Calculated properties

formula; symmetry; method; formation energy per atom [eV atom⁻¹]
KAg2NpCl8; P-1; r²SCAN+rVV10; -1.5
cesium silver tin chloride Cs2AgSnCl6; I4/mmm; r²SCAN+rVV10; -1.6
Ti3NbFe intermetallic; C2/m; DFT-r2SCAN; 0.0
Li4ZrNbTe2O12; P1; DFT-r2SCAN; -2.2
Li6NI2Br; I4/m; DFT-r2SCAN; -1.1
SrLa2Ni; C2/m; DFT-r2SCAN; -0.1
Ca3Ni7Zn2 intermetallic; R-3m; DFT-r2SCAN; -0.2
NaLiSbCl6; P-31c; r²SCAN+rVV10; -1.5
Rb2Ni2NpS4; C2/m; DFT-r2SCAN; -1.3
SrLa3Pd8 intermetallic; P3m1; DFT-r2SCAN; -0.7
LaRh2Al9; I41/amd; DFT-r2SCAN; -0.6
strontium tantalum molybdenum oxide Sr2TaMoO6; P21/c; r²SCAN+U; -3.1